Computed values

formula; space group; system; functional; result
(110) monoclinic F₃Ir₂O₂ surface; C2/c, monoclinic; 8.7 Å thick film; HSE06 hybrid DFT; IP 6.16 eV
tetragonal As₂MgPd₇Te₂; I4/mmm, tetragonal; S atom occupying a Te lattice site (STe), 1-in-4 replacement; DFT (PBEsol); density of states within about 0.4 eV of the Fermi energy 0.416 states/eV per atom